We ran r2SCAN on InMgNi2 (P63/mmc, no. 194) and found that its energy relative to the Fm-3m structure is 30.99 meV/atom. We ran AM05 on GeMg2 (Pnma, no. 62) (remark: doubtful: it includes the strain energy of another functional's geometry) and found that its energy relative to the Fm-3m structure is 22.91 meV/atom. We ran PET-OMat-S (machine-learned potential) on AlGaNi2 (P4/mmm, no. 123) and found that its energy relative to the Fm-3m structure is 1.06 meV/atom. We ran r2SCAN on ORb2 (P-3m1, no. 164) (remark: doubtful: it includes the strain energy of another functional's geometry) and found that its energy relative to the Fm-3m structure is 46.40 meV/atom. When Y2ZnAl (Amm2) is calculated with SCAN (remark: doubtful: it includes the strain energy of another functional's geometry), the energy relative to the Fm-3m structure is 14.10 meV/atom. We ran PBEsol on VW3 (Immm, no. 71) and found that its energy relative to the Fm-3m structure is 5.79 meV/atom, its Poisson's ratio (Hill average) is 0.306, its longitudinal speed of sound in a polycrystal is 5.294 km/s, its transverse speed of sound in a polycrystal is 2.800 km/s and its elastic Debye temperature is 377.9 K. We ran WC on GeZr (Cmcm, no. 63) (remark: doubtful: it includes the strain energy of another functional's geometry) and found that its energy relative to the Fm-3m structure is -72.19 meV/atom. When AuPSr2 (R-3m, no. 166) is calculated with AM05 (remark: doubtful: it includes the strain energy of another functional's geometry), the energy relative to the Fm-3m structure is 40.46 meV/atom. When GeHf (P63/mmc, no. 194) (initial structure: wurtzite) is calculated with HSE06 (remark: doubtful: it includes the strain energy of another functional's geometry), the energy relative to the Fm-3m structure is 396.7 meV/atom. We ran vdW-DF3-opt1 on Sr2AuAs (R3m) and found that its energy relative to the Fm-3m structure is 132.3 meV/atom. We ran LDA on Cs2HfBr6 (P-3m1) (remark: doubtful: it includes the strain energy of another functional's geometry) and found that its energy relative to the Fm-3m structure is 15.62 meV/atom. We ran SCAN on Ba2AuSb (Amm2) (remark: doubtful: it includes the strain energy of another functional's geometry) and found that its energy relative to the Fm-3m structure is 53.14 meV/atom. When Li2O (P42/mnm, no. 136) (Pnnm before geometry optimization) is calculated with RPA@r2SCAN (remark: doubtful: it includes the strain energy of another functional's geometry), the energy relative to the Fm-3m structure is 71.18 meV/atom. We ran sX-LDA on Au2Si (Cmcm, no. 63) (remark: doubtful: it includes the strain energy of another functional's geometry) and found that its energy relative to the Fm-3m structure is 0.93 meV/atom. When Mg2AuAg (I-4m2) is calculated with WC (remark: doubtful: it includes the strain energy of another functional's geometry), the energy relative to the Fm-3m structure is 45.73 meV/atom. When MgScAu2 (P63/mmc) is calculated with HSE06 (remark: doubtful: it includes the strain energy of another functional's geometry), the energy relative to the Fm-3m structure is 34.83 meV/atom. When IrGe2 (P6/mmm) is calculated with rVV10 (remark: doubtful: it includes the strain energy of another functional's geometry), the energy relative to the Fm-3m structure is 720.7 meV/atom. When Cu2GaTi (P4/mmm, no. 123) is calculated with HSE06 (remark: doubtful: it includes the strain energy of another functional's geometry), the energy relative to the Fm-3m structure is 131.4 meV/atom.